Calculated properties

According to r²SCAN+SOC, electrons as charge carriers in lanthanum yttrium oxide (LaY3O6) [C2] has a S at carrier concentration 1e+18 cm⁻³ and T = 900 K of -575 uV/K, a S at carrier concentration 1e+19 cm⁻³ and T = 900 K of -378 uV/K, a S at carrier concentration 1e+20 cm⁻³ and T = 900 K of -189 uV/K and a S at carrier concentration 1e+21 cm⁻³ and T = 900 K of -29 uV/K.
According to r²SCAN, SmMgPd intermetallic [P-62m] has a superconducting gap parameter Δ without local 4f moments of 0.19 meV, a spread in the superconducting gap Δ (no 4f moments) of 32 %, a London penetration depth in the absence of 4f moments of 75 nm, a coherence length ξ neglecting 4f moments of 240 nm, a Sommerfeld constant γ including the electron-phonon factor (1 + λ) of 8.7 mJ/(K² mol of formula units) and a D(EF) including both spins of 0.78 per eV per atom.
According to HSE06+SOC, electrons as charge carriers in NiO6SrTe [P312] has a S at carrier concentration 1e+18 cm⁻³ and T = 600 K of -770 uV/K, a S at carrier concentration 1e+19 cm⁻³ and T = 600 K of -572 uV/K, a S at carrier concentration 1e+20 cm⁻³ and T = 600 K of -374 uV/K and a S at carrier concentration 1e+21 cm⁻³ and T = 600 K of -185 uV/K.
At the r²SCAN level, In3O7Sb [Cmcm] shows a hull distance of 52 meV per atom, a cohesive energy per atom of 4.42 eV per atom, a ρ of 7.17 g/cm3 and a ΔHf (incl. SOC) of -1.723 eV per atom.